Compound & Symmetry & Case & Method & Remark & Result & measured \\
\hline
CuRu₂Hf & P4/mmm, No. 123 & - & HSE06 & - & density of states within about 0.2 eV of the Fermi level 0.619 states/eV per atom; mean Fermi velocity 7.021 10⁵ m/s & - \\
In₃Se₄ & R3̄m, No. 166 & external pressure of 2 GPa & rVV10 & - & computed band gap 0.00 eV & In3Se4 (phase not stated): optical gap 0.55 eV (approximate, self-doped n-type) \\
C18H4Cl4Sb4S4 & P-1 & - & r2SCAN+D3(BJ) & doubtful: the cells may differ in a second way, such as a distortion that only some of them made, so their differences needn't come from the stated change & mean electron mass 1.47 electron masses & - \\
Ga₂Si₂S₅O & Cm, No. 8 & - & HSE06 & - & energy of formation -0.78 eV per atom & - \\
SnPd₃ & Fm3̄m, No. 225 & - & r2SCAN & doubtful: the cell is unstable against strain in DFT & elastic constant C11 156.3 GPa; elastic constant C12 173.7 GPa; elastic constant C44 80.10 GPa & - \\
PtAgCu₄Co₂ & Pmm2, No. 25 & - & OFR2 & - & net moment 0.48 μB per atom & - \\
AuRuTi₄ & P4/mmm, No. 123 & - & LDA & - & volume 15.2 Å³ per atom & - \\
NiCo₃Mn₄ & Amm2, No. 38 & - & r2SCAN & doubtful: a missing or small moment may come from starting with too little spin, or none & density of states within about 0.2 eV of the Fermi level 0.966 states/eV per atom; shear modulus (Hill average) 63.20 GPa; Young's modulus (Hill average) 177.0 GPa & - \\